We ran PBEsol on a TiSm3Sb5(21-30) slab [P6_3/mcm] and found that its vacuum work function is 3.64 eV.